ZnInGa (space group C2/m); PBEsol; bulk modulus B 57 GPa
Fe5Co6Si (space group Immm); r2SCAN; bulk modulus B 204 GPa
Mg2Co3Ga (space group P63/mmc); PET-OMat-S (machine-learned potential); bulk modulus B 110 GPa
ZrCu4Al (space group F-43m); PBEsol; bulk modulus B 151 GPa